Calculated properties

At the r²SCAN level, trigonal SiO$_{2}$ (space group P3$_{1}$21) (α-quartz structure, uniaxial strain perpendicular to the (10$\bar{1}$0) plane, in-plane lattice parameters fixed) shows a length of the most stretched Si–O bond at 24% tensile strain of 1.713 angstrom, a length of the most stretched Si–O bond at 27% tensile strain of 1.734 angstrom, a length of the most stretched Si–O bond at 30% tensile strain of 1.758 angstrom, a length of the most stretched Si–O bond at 33% tensile strain of 1.783 angstrom, a length of the most stretched Si–O bond at 36% tensile strain of 1.811 angstrom and a length of the most stretched Si–O bond at 36.8% tensile strain of 1.853 angstrom.